First-principles data

## formation of SiH₃* and iPr-amd* from SiH₃N(C(CH₃)(NCH(CH₃)₂))(CH(CH₃)₂)* on the NiSi(111) surface terminated by Ni and Si atoms, iPr-amd: N,N'-diisopropylacetamidinate
rev-vdW-DF2 results
remark: not checked against measurements
surface reaction energy ΔE, each adsorbate in its own cell: -1.40 eV

## wurtzite AlN (P63mc), W on Al's site, charge +3, no free-carrier scattering, 1e20 defects/cm³
PBEsol (partly with r2SCAN force constants) + T-matrix and Boltzmann transport results
remark: the same calculation in r2SCAN missed its lab check on dopants that give free carriers
avg. phonon-defect scattering rate (ΔM only, f = 2 THz): 9.1 ns⁻¹
avg. phonon-defect scattering rate (ΔM only, f = 3 THz): 190 ns⁻¹
avg. phonon-defect scattering rate (ΔM only, f = 4 THz): 420 ns⁻¹
avg. phonon-defect scattering rate (ΔM only, f = 6 THz): 72 ns⁻¹
avg. phonon-defect scattering rate (ΔM only, f = 8 THz): 65 ns⁻¹
avg. phonon-defect scattering rate (ΔM only, f = 12 THz): 72 ns⁻¹

## CdTe (F-43m), antiphase boundary with (110) as its boundary plane, laterally shifted from the ideal geometry, under 2% biaxial tension in the fault plane
LDA on r2SCAN geometries results
remark: not checked against measurements
planar fault energy: 880 mJ/m²

## amorphous In-Zn oxide (In:Zn = 1:3), O atom (neighbours Zn at 1.88 Å (which has 3 O), Zn at 2.05 Å (4 O), Zn at 2.06 Å (4 O), In at 2.19 Å (6 O); 3.36 Å from the defect) at an O vacancy holding one H (charge +1; as H on metal; the missing O was bonded to 1 In and 3 Zn; nearest metals Zn at 1.9 Å, Zn at 1.9 Å, Zn at 2.5 Å, In at 2.7 Å and In at 3.3 Å)
LAK on r2SCAN geometries results
remark: such values missed their lab check; a learned potential made the glass; the structure isn't a minimum in HSE06
nuclear quadrupole coupling constant C_Q of ¹⁷O: -2.53 MHz
asymmetry parameter η of the electric field gradient tensor: 0.62

## gas-phase dissociative electron attachment e⁻ + RhCp(chd) → Rh(chd) + Cp⁻, chd: 1,3-cyclohexadiene
r2SCAN-D4//ωB97X-D3(BJ) results
remark: not checked against measurements
thermochemical threshold at 0 K: 2.83 eV

## MoF₆ + N₂H₄ → Mo(NH₂NH)F₅ + HF protolysis transition state in the gas phase, singlet reaction channel
ωB97X-D3(BJ) results
Mo-F distance (breaking bond): 2.46 angstrom
Mo-F Mayer bond order (breaking bond): 0.35
H-N distance (breaking bond): 1.50 angstrom
H-N Mayer bond order (breaking bond): 0.20
r(Mo–N) for the bond being formed: 2.10 angstrom
Mayer bond order of the developing molybdenum–nitrogen bond: 1.03

## gas-phase dissociative ionization e⁻ + AlF3(OMe2) → AlF3 + Me2O⁺ + 2 e⁻
r2SCAN-D4//ωB97X-D3(BJ) results
remark: not checked against measurements
thermochemical threshold at 0 K: 11.01 eV

## vitreous Al₂SiO₅, reaction Si-O + NH3 → Si-NH2 + H-O of one molecule with one Si-O bond, attack on Si in one SiO4 unit, breaking a representative 1.57 Å bond to the O that bridges 1 Si and 1 Al at 162°
r2SCAN on r2SCAN+rVV10 geometries results
remark: barely checked against measurements; a learned potential made the glass; other bonds change too; probably about 0.2 eV too low, to judge by coupled cluster on molecules; the search is unsure in glasses with a metal; the attacked bond doesn't fully break
E(TS) − E(free molecule) − E(empty glass): 2.30 eV

## isolated neutral Cr–Ni atom pair, state: lowest found, energy reference: free atoms
scalar-relativistic MP2 results
remark: not checked against measurements
potential energy of interaction with the atoms 0.6 Å apart: 571.4 eV
potential energy of interaction with the atoms 0.7 Å apart: 312.4 eV
potential energy of interaction with the atoms 0.8 Å apart: 180.5 eV
potential energy of interaction with the atoms 0.9 Å apart: 106.5 eV
potential energy of interaction with the atoms 1 Å apart: 61.70 eV
potential energy of interaction with the atoms 1.1 Å apart: 34.63 eV

## amorphous HfO₂ film surface with an areal OH density of 6.7/nm², reaction O-H* + HfCp2Me2 → O-Hf(C5H5)Me2* + CpH (HfCp2Me2 = bis(cyclopentadienyl)dimethylhafnium), cell footprint 1.19 nm², gas pressure set to 10 Pa
transition-state theory on r2SCAN+rVV10 results
remark: this method missed its lab check on sticking probabilities; one patch of a glass that a learned potential made; with estimated vibrations
log10 of net reaction events per site per second at 150 °C, disregarding competing reactions: -3.3
log10 of net reaction events per site per second at 250 °C, disregarding competing reactions: -3.1
log10 of net reaction events per site per second at 350 °C, disregarding competing reactions: -3.0
log10 of net reaction events per site per second at 450 °C, disregarding competing reactions: -2.9

## gaseous SbClBr2⁺, doublet, cation of: dibromochloroantimony
ωB97X-D3(BJ) results
internuclear separation R(Sb–Cl): 2.261 angstrom
distance between the central Sb atom and a coordinating Br atom: 2.543 angstrom
Br-Sb-Br bond angle: 68 °
Br-Sb-Cl bond angle: 98 °

## dehydrated a-SiO₂ surface carrying free OH groups (1.4 per nm²) alongside strained, exposed Si atoms, O atom (bonded to C and Si, and to Si of the surface) of intact adsorbed SiMe3(OEt), adsorbed at a surface density of 0.69 × 10¹⁴ per cm²
HSE06 ΔSCF on r2SCAN+rVV10 geometries results
remark: its lab check passed, but had no case like this; one small patch, and a learned potential made the glass; the surface is metastable, as it has a lower form
O 1s binding energy (referenced to the vacuum level of the adsorbate-free surface, calibrated to one measured line): 539.59 eV
O 1s binding energy shift relative to the substrate peak: 1.43 eV

## the reaction AlH3* → AlH2* + H* on W(110)
rev-vdW-DF2 results
remark: this method puts whole depositions too far uphill
surface reaction energy ΔE, each adsorbate in its own cell: -0.17 eV

## K atom inserted into amorphous Al₃O₃N, q = +1, mean over supercells
r2SCAN meta-GGA results
remark: not checked against measurements; a learned potential made the glass; a lower path may be missing
energy barrier to migrate 10 Å from the most stable site: 3.75 eV

## Ag (Fm-3m), Mo substituting for Ag at the (111) coherent twin boundary
r2SCAN meta-GGA results
μ(Mo) at the nearest site to the fault plane: 2.96 Bohr magnetons
magnetic moment of Mo far from the fault: 2.92 Bohr magnetons

## the reaction Al(CH3)2* + RuCl2(CO)3* → Al(CH3)2Cl* + RuCl(CO)3* on Al-terminated RuAl(100)
RPBE//rev-vdW-DF2 results
remark: close to its periodic image, so may depend on the cell's size; no saddle, as the path falls straight to the products
E_max(proposed path) − ΣE(separately adsorbed reactants): 0.10 eV

## alpha-Al₂O₃ (R-3c), (Cl(O) + Oᵢ) complex, charge state +1, C1 symmetry
r2SCAN meta-GGA results
remark: the structure may be metastable in r2SCAN
O-O bond distance at the defect site: 1.415 angstrom
total spin magnetic moment: 0 Bohr magnetons

## Ir (fcc) sigma-7 (321)[-111] symmetric tilt grain boundary with Th solute, 1 solute atom per 0.83 nm²
r2SCAN meta-GGA results
remark: this method missed its lab check
energy change on moving the solute from a substitutional site in bulk Ir to the most stable segregation site: -2.26 eV

## the reaction cyclo[CH2CH2CHCHCH2CHCHCH]* + O* → cyclo[CCH2CH2CHCHCH2CHCH]* + OH* on Rh(211)
harmonic transition-state theory on rev-vdW-DF2 results
remark: this method missed its lab check on barriers
log10(k_f/s⁻¹) at 200 °C, per site at unit coverages: 2.3
log10(k_f/s⁻¹) at 300 °C, per site at unit coverages: 4.1
log10(k_f/s⁻¹) at 400 °C, per site at unit coverages: 5.4
log10 of the backward rate constant in site⁻¹ s⁻¹ at 300 °C and unit coverages: 0.3

## β-Si₃N₄, Oᵢ defect, charge +1, spin 1/2, about C1 symmetry, nucleus: Si with 1 O at 1.66 Å and 3 N at 1.68 to 1.70 Å, 2.73 Å from the atom with the most spin
DD-PBE0 on HSE06 geometries results
remark: the isotropic part lacks core polarization
isotropic part of the ²⁹Si hyperfine tensor: -33.7 MHz
axial spin-dipolar term b of the ²⁹Si A-tensor (A∥ = a_iso + 2b): -4.33 MHz

## gas-phase dissociative ionization e⁻ + HfCp2H → HfCpH + Cp⁺ + 2 e⁻
PBE0-D3(BJ)//ωB97X-D3(BJ) results
remark: not checked against measurements; a ground state's spin is unsure; a structure keeps a stray imaginary mode
thermochemical threshold at 0 K: 13.11 eV

## TiAl₃ (I4/mmm), vacancy-mediated platinum diffusion, Al-site substitutional–vacancy pair, vacancy also on the Al site
r2SCAN meta-GGA results
q_Bader(Pt) at the transition state: -2.94 e
Pt magnetic moment at the saddle point: 0.0 Bohr magnetons
transition-state relaxation volume: -1.4 Å³
d_min(Pt-Al) at the TS: 2.55 angstrom
d_min(Pt-Ti) at the TS: 2.75 angstrom

## interface model of monoclinic HfO₂(001) on a-SiO₂, O atom (bonded to 1 Si at 1.66 Å and 2 Hf at 2.18 to 2.26 Å; 2.1 Å from the defect's centre; 0.1 Å into the amorphous SiO2 from the interface) at an O vacancy (charge +2; 0.5 Å into the monoclinic HfO2 from the interface) in a stack
r2SCAN ΔSCF on HSE06 geometries results
remark: atoms' shifts narrowly missed their lab check; one small model of the interface; atoms move off their sites
ΔBE (O 1s, same atom, with defect minus without): 0.98 eV

## the gas-phase ion-pair formation e⁻ + SnH3(NEt2) → SnH2(NEt2)⁺ + H⁻ + e⁻
r2SCAN-D4//ωB97X-D3(BJ) results
remark: not checked against measurements
thermochemical threshold at 0 K: 8.70 eV